B1 Ir1 Pd1 (Fdd2) | DFT (r2SCAN) | bulk elastic modulus: 249 GPa
Bi1 Lu1 O4 (P4212) | B3LYP | formation energy from the elements: -2.06 eV atom⁻¹
Cu1 Er1 Sb2 (P4/nmm) | r²SCAN+rVV10 (remark: 4f moments left out) | net magnetic moment μ: 0.00 μB per atom
Hf1 N2 Ti3 (Amm2) | DFT (r2SCAN) | formation energy from the elements: -1.40 eV atom⁻¹
KTiTaO5 (Pnma) | DFT (r2SCAN) | density: 5.13 g/cm3 | formation energy ΔEcp relative to the most competing phases: 20 meV per atom | energy of cohesion: 6.52 eV atom⁻¹
Ni5 Rh6 (P-1) | DFT (r2SCAN) | formation energy from the elements: 0.03 eV atom⁻¹
Hf1 O4 W1 (P-1) | DD-RSH-CAM with spin-orbit coupling | calculated DD-RSH-CAM minimum direct gap minus fundamental gap: 0.39 eV
La1 O12 Y7 (C2/c) | hybrid DFT (HSE06) | static k value: 13.5
Na2Pb3Br8 (R-3m), (0001) surface | r²SCAN+rVV10 | surface energy: 0.22 J m-2
As4 Cd1 Mg1 Si2 (I-4) | r²SCAN+rVV10 | net magnetic moment μ: 0.00 μB per atom
Li3Al2 (R-3m), (01-12) surface | DFT (r2SCAN) | surface energy: 0.88 J m-2
Ge1 In2 S1 (I-42d) | r²SCAN+rVV10 | volume per atom: 27.4 A^3/atom
Ba16 O48 Si1 Ti3 Zr12 (I4mm) | r²SCANh | calculated electronic band gap Eg with SOC included: 3.90 eV | density: 6.23 g/cm3 | formation energy ΔEcp relative to the most competing phases: 37 meV per atom
(105)-oriented Bi2 La3 Te1 surface (Immm) | r²SCAN+rVV10 | surface energy: 0.77 J m-2
Ba3 O26 Si4 Ta6 (P-62m) | hybrid DFT (HSE06) | calculated bandgap: 4.64 eV
Mg4 Ni5 Sb4 (R3m) | DFT (r2SCAN) | volume per atom: 17.1 A^3/atom
In3 Y5 (P63/mcm) | r²SCAN+rVV10 | formation energy from the elements: -0.54 eV atom⁻¹
Sr2HfS4 (Pbca) | r²SCAN+rVV10 | net magnetic moment μ: 0.00 μB per atom
Al3 Gd1 Ni2 (P6/mmm) | r²SCAN, from the Fermi surface | mean plasma energy ħω_p: 3.67 eV
Cd1 F4 In2 (I4/mmm) | r²SCAN+rVV10 | formation energy from the elements: -2.17 eV atom⁻¹
BaSrAuGe3 (Fmmm), (110) surface | DFT (r2SCAN) | work function φ: 3.10 eV
(101)-oriented Ba1 P2 Sn2 surface (P42mc) | r²SCAN+rVV10 | surface energy: 0.67 J m-2
Sc9 Te2 (Cmc21) | r²SCAN+rVV10 | bulk elastic modulus: 66 GPa
Ti2NbMo2 (R-3m), (01-18) surface | DFT (r2SCAN) | surface energy: 2.48 J m-2